Simulation summary

(100) Hf1 Mg3 Sc4 surface (P4/mmm), terminated by half a layer of Sc, with Mg3Hf beneath by r2SCAN -> work function 3.21 eV
(110) Au2 In1 surface (I4/mmm), Au2 In1-terminated, with Au2 In1 beneath by r2SCAN -> work function 4.65 eV
(100) Al20 Pr1 Ti2 surface (Fd-3m), terminated by half a layer of Al, with Al beneath by r2SCAN -> work function 4.20 eV
Mg7In (I4/mmm), (001) surface, ending in 2 Mg over 2 Mg and MgIn by r2SCAN -> work function 3.79 eV
(100) Ni4 P4 Ti3 surface (Pm), Ni-terminated, with P beneath by r2SCAN -> work function 4.89 eV
GdAu (Cmcm), (110) surface, ending in Au over Gd by r2SCAN -> work function 3.78 eV
(100) Al1 Au1 Nd1 surface (Pnma), Nd-terminated, with Al beneath by r2SCAN -> work function 2.37 eV
(112) Ag2 Ge1 Si1 Sr1 surface (I4mm), Si-terminated, with SrAg2 beneath by r2SCAN -> work function 3.95 eV
(01-12) ternary skutterudite Rh2Ge3Se3 surface, Ge-terminated, with Ge2Se2 beneath by r2SCAN -> work function 4.65 eV
HfNbC2 (R-3m), (10-11) surface, ending in half a plane of Hf over C by r2SCAN -> work function 2.45 eV
(100) B2 TiCo surface, Ti-terminated, with Co beneath by r2SCAN -> work function 3.89 eV
(0001) Ga2 Ni1 Rh3 surface (P-3m1), Rh-terminated, with Ga beneath by r2SCAN -> work function 4.37 eV
Ca5Ag2Ga (I4/mcm), (101) surface, ending in Ca over Ag by r2SCAN -> work function 2.70 eV
(101) Ag2 Au1 S4 Si1 surface (I-42m), Au-terminated, with S beneath by r2SCAN -> work function 5.60 eV
(10-11) Au1 Nb1 S2 surface (P-6m2), Au-terminated, with S beneath by r2SCAN -> work function 5.37 eV
(110) N8 Nb1 Ti7 surface (Fm-3m), Ti4N4-terminated, with Ti3NbN4 beneath by r2SCAN -> work function 3.10 eV
(101) Nb5 O9 Sr2 surface (P4/mmm), terminated by half a layer of O, with SrNbO, NbO, SrNbO, 2 O and Nb2O2 beneath by r2SCAN -> work function 2.55 eV
(100) Fe1 Ta8 surface (I4/mmm), terminated by 3 Ta, with Ta2Fe beneath by r2SCAN -> work function 3.90 eV
(001) Ga7 Mg1 Sr2 surface (P-4m2), Sr-terminated, with Ga beneath by r2SCAN -> work function 2.36 eV
(100) MgCu2-type SrAl2 surface (Fd-3m), terminated by half a layer of Sr, with 2 Al beneath by r2SCAN -> work function 2.70 eV
NdPt5 (P6/mmm), (10-10) surface, ending in half a plane of Pt over 2 Pt by r2SCAN -> work function 5.43 eV
(11-20) B2 Ru3 Y1 surface (P6/mmm), terminated by 2 Ru, with YRuB2 beneath by r2SCAN -> work function 4.00 eV
Ti3O5 (C2/m), (001) surface, ending in O over TiO by r2SCAN -> work function 3.91 eV
Y3Mg3AgAu2 (P-62m), (11-21) surface, ending in half a plane of MgAg over Y by r2SCAN -> work function 3.57 eV
Zr4GeSi (P4/mcc), (001) surface, ending in GeSi over 4 Zr by r2SCAN -> work function 4.81 eV
(0001) Al1 Ru3 Sc4 surface (R-3m), terminated by half a layer of Al, with Sc beneath by r2SCAN -> work function 3.70 eV
(10-11) Cu3 Ni1 surface (R-3m), Cu-terminated, with Cu and Ni beneath by r2SCAN -> work function 4.65 eV
(111) In1 O1 Y3 surface (Pm-3m), O-terminated, with Y3In beneath by r2SCAN -> work function 4.03 eV
(20-1) Mn3 Ru1 Sc2 surface (C2/m), terminated by half a layer of Mn, with Sc beneath by r2SCAN -> work function 3.03 eV
(201) Ga3 Pd5 surface (Pbam), PdGa-terminated, with Pd beneath by r2SCAN -> work function 4.79 eV
(10-11) Chevrel-phase SnMo6Se8 surface, Sn-terminated, with Se beneath by r2SCAN -> work function 4.20 eV
NiPdSi2 (P21/m), (10-1) surface, ending in Si over Si and NiPd by r2SCAN -> work function 5.00 eV